{"compound": "cubic GaP", "space_group": "F-43m", "system": "twin lamella three spacings thick on (111), two-interface total", "method": "PBEsol on r²SCAN geometries", "remark": "not checked against measurements", "fault energy per unit area [mJ/m²]": 32.7}
{"compound": "missing O atom near the interface of a SiO2 film on Si(001)", "system": "0.0 Å into the Si from interface 1, total charge 0, reaction: Si-Si + H2O → Si-OH + H-Si", "method": "HISS", "remark": "one path at one site in one model; the bonds that change differ from those named; may include a change elsewhere in the stack; not checked against measurements", "forward barrier height [eV]": 2.23, "reverse barrier [eV]": 2.48, "reaction energy, ΔE [eV]": -0.26}
{"compound": "isolated neutral O–Au atom pair", "system": "lowest-lying state found, rV(r)/(Z_1Z_2) in atomic units", "method": "scalar-relativistic r²SCAN", "remark": "not checked against measurements", "screening function φ(0.5 Å)": 0.0529, "screening function φ(0.6 Å)": 0.0346, "screening function φ(0.7 Å)": 0.0227, "screening function φ(0.8 Å)": 0.0151, "screening function φ(0.9 Å)": 0.0101, "screening function φ(1 Å)": 0.00662}
{"compound": "the reaction CH2C(O)CHCO* → CH2C(CH)O* + CO* on Ni(111)", "method": "RPBE//rev-vdW-DF2", "activation barrier relative to the adsorbed reactant [eV]": 0.52}
{"compound": "gaseous GaMe2(SH)", "system": "name: dimethyl(sulfanyl)gallium", "method": "ωB97X-D3(BJ)", "Ga(center)–C(ligand) distance [angstrom]": 1.963, "distance between the gallium and sulfur atoms [angstrom]": 2.209, "angle C-Ga-C [deg]": 127, "smallest C–Ga–S bond angle [deg]": 115, "largest carbon–gallium–sulfur bond angle [deg]": 117}
{"compound": "aqueous [In(H3SiO4)(OH)(H2O)4]⁺ ion", "system": "octahedral, singlet, ligand bound by 1 O, protonated at O ×3; ligand, in any protonation state: silicate", "method": "ωB97M-V/SMD//B3LYP-D4 with no outer waters", "highest occupied MO energy [eV]": -10.829, "orbital energy of the possibly diffuse LUMO [eV]": 0.100, "continuum solvation energy [kJ mol⁻¹]": -361.8, "magnitude of the dipole moment with the center of mass as origin [D]": 7.94}
{"compound": "single Mo adatom on Cu(111) with Sb in a quarter of its top layer", "method": "r²SCAN+rVV10", "remark": "this method missed its lab check on metal adatoms; functionals disagree on its spin; the added element's arrangement is assumed", "adatom adsorption energy, E_ads = E(slab+atom) − E(slab) − E(atom) [eV]": -2.379}
{"compound": "amorphous In-Ga-Zn-O (In:Ga:Zn = 1:2:1)", "system": "O atom (bonded to 1 In, 2 Ga and 1 Zn; 2.40 Å from the defect) at an O vacancy holding two H (charge +2; as one H on metal and a hydroxyl; the missing O was bonded to 1 Ga and 3 Zn; nearest metals Zn at 1.8 Å, Zn at 1.9 Å, Zn at 2.1 Å, Ga at 2.4 Å and In at 3.4 Å)", "method": "LAK on r²SCAN geometries", "remark": "such values missed their lab check; a learned potential made the glass", "¹⁷O C_Q [MHz]": -3.01}
{"compound": "N DB with three Ga back bonds near the Si3N4/GaN interfaces on the polar faces", "system": "0.9 Å into the GaN from interface 2, the N face, (000-1), of GaN against Si3N4, total charge 0, reaction: N-H + H′2 → N-H′ + HH′", "method": "r²SCAN+rVV10", "remark": "one path at one site in one model; not checked against measurements", "initial-state energy E_IS referenced to the isolated neutral passivated dangling bond and H2(g) [eV]": 0.01, "E(TS) w.r.t. isolated passivated site (q = 0) + gas-phase H2 [eV]": 2.15, "FS energy vs. lone neutral passivated center and H2(g) [eV]": 0.73}
{"compound": "SiH2I* → SiH2* + I* on the Si-terminated tetragonal WSi2(112) surface", "method": "optB88-vdW//rev-vdW-DF2", "remark": "not checked against measurements", "reaction energy with each species adsorbed separately [eV]": -0.48}
{"compound": "dissociation of adsorbed NH into adsorbed H and N on Al/Rh-terminated RhAl(110)", "method": "r²SCAN+rVV10//rev-vdW-DF2", "remark": "the same calculation in rev-vdW-DF2 missed its lab check", "activation barrier relative to the adsorbed reactant [eV]": 1.83}
{"compound": "gas-phase reaction WOF4(SMe2) → WOF4 + Me2S", "method": "a collision-limit estimate on CCSD(T)//PBE0-D3(BJ)", "remark": "not checked against measurements", "log10 of the upper limit to the high-pressure-limit rate constant (s⁻¹) at 200 °C": 9.0, "log10 of the upper limit to the high-pressure-limit rate constant (s⁻¹) at 300 °C": 10.5, "log10 of the upper limit to the high-pressure-limit rate constant (s⁻¹) at 400 °C": 11.6}
{"compound": "clean C54-TiSi2(001) surface", "system": "reaction Hf(NMe2)4 → C8H23HfN4* + H* (by C-H scission; Hf(NMe2)4 = tetrakis(dimethylamido)hafnium) at a full inhibitor layer of aniline (bound by aniline → C6H6N* + H*; 4.5 per nm²), less one molecule per cell,, 1.57 nm² supercell, gas pressure 10 Pa", "method": "transition-state theory on rev-vdW-DF2//r²SCAN+rVV10", "remark": "not checked against measurements; assumes that the H is carried off; other bonds change too; the inhibitors move aside, over an unknown barrier; the slab has a lower form; with estimated vibrations", "log10 of the net rate per site in s⁻¹ at 150 °C, for this reaction in the absence of competing ones": -22.3, "log10 of the net rate per site in s⁻¹ at 250 °C, for this reaction in the absence of competing ones": -19.4, "log10 of the net rate per site in s⁻¹ at 350 °C, for this reaction in the absence of competing ones": -17.4}
{"compound": "Ca adatom on a free-standing GaSe monolayer containing a single top-layer Se vacancy", "method": "rev-vdW-DF2 on r²SCAN+rVV10 geometries", "remark": "not checked against measurements; from below, a trap on the path costs more to leave", "through-sheet diffusion barrier from above, starting at the landing site [eV]": 0.82, "penetration barrier from below, relative to the landing site [eV]": 0.67}
{"compound": "the gas-phase dissociative electron attachment e⁻ + SeOBr2 → SeOBr + Br⁻", "method": "B2GP-PLYP-D3(BJ)//ωB97X-D3(BJ)", "remark": "not checked against measurements", "thermochemical threshold E_th(0 K) [eV]": -1.54}
{"compound": "the gas-phase reaction TiF4(NMe3) → TiF4 + NMe3", "method": "a collision-limit estimate on PBE0-D3(BJ)", "remark": "not checked against measurements", "log10 of the upper limit to the high-pressure-limit rate constant (s⁻¹) at 200 °C": 9.0, "log10 of the upper limit to the high-pressure-limit rate constant (s⁻¹) at 300 °C": 10.6, "log10 of the upper limit to the high-pressure-limit rate constant (s⁻¹) at 400 °C": 11.7}
{"compound": "gaseous GaH2(NMe2)⁺", "system": "doublet, cation of: (dimethylamido)dihydridogallium", "method": "ωB97X-D3(BJ)", "Hirshfeld atomic charge of Ga [e]": 0.65, "charge from Hirshfeld population analysis on each terminal H bound to the central Ga [e]": -0.06, "Hirshfeld (stockholder) charge on the dimethylamido moiety [e]": 0.47, "Hirshfeld spin population on the Ga atom": 0.04, "Hirshfeld atomic spin population of each lone hydrogen atom on the central gallium": 0, "Hirshfeld spin population on the dimethylamido ligand": 0.96}
{"compound": "GaAs", "system": "Cr atom occupying a Ga lattice site, spin magnetic moments of 3 and 4 μB in charge states 0 and -1, respectively", "method": "HSE06 + one-dimensional multiphonon theory", "remark": "from an extrapolated curve; other routes probably dominate; such values missed their lab check badly, and real capture can be far faster", "σ_p(T = 300 K) for direct multiphonon capture of a hole at a defect of charge -1 [cm²]": 7.6e-19, "σ_p(T = 150 K) for direct multiphonon capture of a hole at a defect of charge -1 [cm²]": 3.4e-21, "σ_p(T = 450 K) for direct multiphonon capture of a hole at a defect of charge -1 [cm²]": 1.4e-17, "C_p (300 K, direct multiphonon capture, defect charge q = -1 before capture) [cm³/s]": 1.2e-11, "local Arrhenius activation energy of the cross-section for capturing a hole at charge -1, near 300 K [eV]": 0.20}
{"compound": "cubic CoSi2", "space_group": "Fm-3m", "system": "fluorite-type structure, under a constant hydrostatic pressure of 8 GPa, in shear on (001) along [110], other stresses relaxed, stress and strain counted from the hydrostatic state", "method": "GGA-PBEsol", "remark": "not checked against measurements; in r2SCAN an instability sets in before the peak", "ideal shear strength (first maximum of the true stress) [GPa]": 27.4, "engineering shear strain γ_m corresponding to the stress maximum [%]": 35}
{"compound": "SiI3(ads) → SiI2(ads) + I(ads) on Si-terminated RhSi(011) (MnP type, axes b < a < c)", "method": "harmonic transition-state theory on RPBE//rev-vdW-DF2", "remark": "no saddle, as the path falls straight to the products; a reactant or product has no intact minimum", "log10 of the reverse rate coefficient in s⁻¹ per surface site at 300 °C, for unit coverages of the reacting species": 9.6}
{"compound": "fourth transition state in the aqueous cleavage of the Si-N bond of Si(OSiH3)(NH2)2-NHSiH3 (a cluster model of silicon oxynitride) by acid hydrolysis with H3O⁺", "system": "3 further explicit waters, etchant at 1 mol/L, associative path; at this point: Si-O forms", "method": "ωB97M-V/SMD//B3LYP-D4", "Wiberg index of the scissile Si–N bond to the leaving group": 0.73, "central Si atomic charge (IAO) [e]": 1.79, "IAO charge on the leaving N [e]": -1.20, "WBI(Si–O, forming)": 0.13}
{"compound": "gaseous PH(NHtBu)", "system": "name: (tert-butylamido)hydridophosphorus", "method": "ωB97M-V//ωB97X-D3(BJ)", "remark": "not checked against measurements", "adiabatic electron affinity E_ea [eV]": 0.71}
{"compound": "gaseous LaCl3(AsH3)", "system": "name: (arsine)trichlorolanthanum", "method": "ωB97M-V without VV10//ωB97X-D3(BJ)", "dipole moment [D]": 0.92}
{"compound": "amorphous SiO2 with 4.1 OH per nm²", "system": "MoOCl4 adsorbed on a full inhibitor layer of bis(dimethylamino)dimethylsilane (bound by SiMe2(NMe2)2 + H* → SiC4H12N* + C2H7N; 2.1 per nm²), less one molecule per cell,, 1.45 nm² cell, gas at 10 Pa", "method": "transition-state theory on r²SCAN+rVV10", "remark": "not checked against measurements; one patch of a glass that a learned potential made; the adsorbed precursor is ionized, so this holds only at about one per cell; the reference layer relaxed to a lower form; the slab has a lower form; with estimated vibrations", "log10(equilibrium coverage) of the molecularly adsorbed species at 400 °C, as a fraction of sites and with reactions neglected": -7.7}